crystal	case	method	remark	baseline mean ICOHP per surviving O–Ga back bond, prior to modification, surface O that goes on to bond 1 added H [eV]	final-state average ICOHP of the unbroken back bonds to Ga of surface O atoms having 1 added H neighbors [eV]
a rearranged form of bare β-Ga2O3(010), after adsorbing 14.6 H per nm²	1.37 nm² cell	r²SCAN+rVV10	a rebuilt layer, which a real surface needn't reach; from a provisional projection	-5.69	-5.02